Computed values

We ran r2SCAN on a tin dopant on an indium site (site 2 of 2) in La9In3O2 in P-3m1 (substituted fraction x = 1/6) and found that its density of states within about 0.4 eV of the Fermi level is 0.907 states/eV per atom.
We ran r2SCAN on the (100) GeSc2Te4 surface in I-4m2 (14.6 Å thick) and found that its calculated band gap is 0.72 eV.
When the (11-20) Rb4PtAs2 surface in R-3m (14.5 Å thick) is calculated with r2SCAN, the density of states within about 0.2 eV of the Fermi level is 0.994 states/eV per atom.
When an ultrathin sheet of AsP3 in Cm (layer number N = 1) is calculated with HSE06+D3(BJ) (remark: doubtful), the electron affinity is 4.05 eV.
When PtPdSi2 in P21/m is calculated with PET-MAD-S 1.6 (machine-learned potential), the shear modulus (Hill average) is 69.22 GPa, the Young's modulus (Hill average) is 181.0 GPa, the Poisson's ratio (Hill average) is 0.307, the longitudinal speed of sound in a polycrystal is 5.008 km/s, the transverse speed of sound in a polycrystal is 2.641 km/s and the elastic Debye temperature is 356.7 K.
We ran LDA on S substituting for As in chalcopyrite CdSnAs2 in I-42d (1 in 20) (remark: doubtful: it includes the strain energy of another functional's geometry) and found that its substitution energy is -0.47 eV.
We ran r2SCAN+SOC on In substituting for Sn in La4Ag3Sn in I4/mmm (1 in 4) and found that its density of states within about 0.4 eV of the Fermi level is 0.978 states/eV per atom.
We ran LDA on the (010) ordered Ta0.6Nb0.4C surface in Immm (8.9 Å thick) and found that its density of states within about 0.2 eV of the Fermi level is 0.322 states/eV per atom.
When TiNb2Mo3 in P4/mmm is calculated with PBEsol, the density of states within about 0.2 eV of the Fermi level is 1.058 states/eV per atom, the shear modulus (Hill average) is 51.71 GPa, the Young's modulus (Hill average) is 143.6 GPa, the elastic constant C11 is 332.9 GPa, the elastic constant C12 is 154.9 GPa and the elastic constant C13 is 156.0 GPa.
When a tin dopant on a magnesium site (site 2 of 3) in Mg5Sb in Cmmm (substituted fraction x = 1/30) is calculated with rMS-RPBEl (remark: doubtful: it includes the strain energy of another functional's geometry), the substitution energy is -0.27 eV.
When the (010) Y2IrSi2 surface in C2/m (6.3 Å thick) is calculated with HSE06, the density of states within about 0.2 eV of the Fermi level is 0.550 states/eV per atom.
We ran r2SCAN on the (100) surface of LaRhAsF in P4/nmm (12.0 Å film) and found that its density of states within about 0.2 eV of the Fermi level is 0.314 states/eV per atom.